Computed values

| crystal | space group | theory | mean bond length at the Pt site for 6-fold coordination [Å] |
|---|---|---|---|
| Pt$_{2}$Sn$_{2}$S$_{3}$Se$_{5}$ | Pm | rVV10 | 2.525 |
| Pt$_{2}$Hf$_{2}$Se$_{7}$Te | Pm | r2SCAN+D3(BJ) | 2.570 |